Computed values

crystal; case; theory; remark; distance from N to the nearest host atom [Å]; coordination number of N
excess nitrogen atom in a-TaC; mean over cells, at the most stable site; DFT (r2SCAN); "a most stable site has a host atom moved to another place, and a lower one may have been missed; a learned potential made the glass"; 2.03; 4.3